DFT results

Within DFT (r2SCAN), tetragonal Sc4YZn5 in P4/mmm is found to have an interband contribution to ε2 at 3 eV of 13 and an interband contribution to ε2 at 5 eV of 6.6. Within DFT (r2SCAN), orthorhombic NiScSn in Pnma is found to have an avg. Bader charge (Sc) of 1.55 e, an avg. Bader charge (Ni) of -0.91 e and an avg. Bader charge (Sn) of -0.65 e. Within r2SCAN+U, triclinic B4Ni3O10Zn in P1 is found to have a bulk elastic modulus of 147 GPa. Within DFT (r2SCAN), triclinic Ag2Cl6CuNa in P1 is found to have a net spin moment of 0.00 μ_B/atom. tetragonal CuLa2MnN in P4/mmm was studied in DFT (r2SCAN), where its atomic volume equals 20.7 Å^3/atom. monoclinic GeInNaS3 in P2_1/m was studied in hybrid DFT (HSE06), where its theoretical minimum direct band gap equals 1.87 eV and its theoretical band gap with SOC equals 1.69 eV. monoclinic Ag5S6Sr2Y in C2/m was studied in DFT (r2SCAN), where its Ag 4d orbital occupancy per atom equals 9.8, its occupied Ag 4d band center relative to the valence band maximum equals -3.57 eV, its Y 4d orbital occupancy per atom equals 1.8, its S 3p orbital occupancy per atom equals 5.1 and its occupied S 3p band center relative to the valence band maximum equals -2.68 eV. Within r2SCAN+U, Sr2VF7 in P21/c is found to have a DOS effective mass md* of the conduction band of 11 m_e, an effective density of states in the conduction band at 300 K of 8.8e+20 per cm³, an energy separation to the next conduction band of the same spin of 0.00 eV, an energy of the opposite-spin conduction band minimum above the CBM of 1.20 eV, a m*_DOS,h of 15 m_e and a valence-band effective DOS at 300 K of 1.5e+21 per cm³. Within r2SCAN+rVV10 shifted to the HSE06 gap, monoclinic Ac2Na3PuSe6 in C2/m is found to have a long-wavelength refractive index of 2.16, a clamped-ion dielectric permittivity ε(∞) of 4.67, an index of refraction at 589 nm of 2.24, a static electronic birefringence of 0.115, a double refraction for 589 nm light of 0.135 and a reciprocal dispersive power of 20. Within DFT (r2SCAN), monoclinic FH3KO3P in P2_1/c is found to have a pressure derivative of the band gap of 244 meV/GPa, a theoretical band gap volume deformation potential of -3.67 eV, a theoretical change in the smallest direct energy gap per unit volumetric strain of -3.76 eV and an incompressibility K of 15.0 GPa. Within r2SCAN+U, hexagonal AuCoO2 in P6_3/mmc is found to have an energy above hull (E_hull) of 0.0 meV atom⁻¹, a mass per unit volume of 10.88 g/cm³ and a DFT+SOC formation energy of -0.866 eV atom⁻¹. monoclinic Cl5IRb6 in C2/m was studied in r2SCAN+rVV10 shifted to the HSE06 gap, where its E_onset (direct absorption, α = 1/μm) equals 5.54 eV, its theoretical blueshift of the absorption onset from the bandgap equals 0.07 eV, its E_onset (direct absorption, α = 10/μm) equals 6.56 eV, its direct-transition absorption coefficient α(589 nm) equals 0.00 per μm and its photovoltaic efficiency limit of a 0.5 μm film from direct optical transitions equals 0.0 %. trigonal BaCaGe2Mg2 in P-3m1 was studied in DFT (r2SCAN), where its atomic volume equals 26.5 Å^3/atom. hexagonal MnPSc in P-62m was studied in DFT (r2SCAN), where its CIE L* equals 75, its CIELAB a* (+ red, − green) equals -1, its b* (CIELAB color) equals 14 and its CIELAB chroma equals 14. Within DFT (r2SCAN), Sr2Pd4Bi3As in P-4m2 is found to have a density of states at the Fermi level of 0.46 per eV per atom. Within DFT (r2SCAN), orthorhombic Au5Pd6Ti in Cmmm is found to have an electric field gradient Vzz at Ti of 0.63 ×10²¹ V/m², a η of the EFG at Ti of 0.07, a magnitude of the Ti quadrupole coupling constant of 3.78 MHz and a highest pure quadrupole resonance frequency of titanium of 0.809 MHz.